First-principles data

Within DFT-LDA, a neutral W vacancy (site 3 of 3) in NbW3S8 (Pmm2) (24-atom cell) is found to have a DOS within ~0.4 eV of EF of 0.569 states/eV per atom.
Within r2SCAN+D3(BJ), a 2D slab of BiSbSeTe2 (C2/m) (1-layer) is found to have an E_vac − E_VBM of 5.30 eV.
Within r2SCAN meta-GGA, the (1 0 0) surface plane of Pb4S2SeTe (C2/m) (21.1 Å thick layer) is found to have a surface energy per unit area of 0.42 J/m².
Within DFT (PBE), Ga4AsPSb2 (Pm) is found to have a V/N of 25.9 Å3/atom.
Within PET-OMAD-S (machine-learned potential), the (11-20) surface of Ga2NAs (P3m1) (5.4 Å film) is found to have a surface energy per unit area of 0.38 J/m².
Within PBE+D3(BJ), Cd substituting for Bi in BiSbSe3 (R3m) (under -0.5% of biaxial strain in the (0001) plane, 14.3% Cd) is found to have an a-axis length of 4.065 angstrom, a c-axis length of 28.23 angstrom, a doped-site bond distance d_avg, averaged over the 6 nearest neighbours of 2.876 angstrom and a ΔV/V (per-atom volumes) of -0.574 %.
Within DFT (PBE), a neutral B interstitial in TaNb3C4 (P-6m2) (32-atom cell, from the pure elements) (remark: doubtful: it includes the strain energy of another functional's geometry) is found to have a defect formation enthalpy ΔHf of 2.34 eV.
Within DFT (PBEsol), alpha-WC is found to have an a-axis length of 2.901 angstrom and a c-axis length of 2.831 angstrom. In the lab, it shows a = 2.906, c = 2.837 Å (WC type).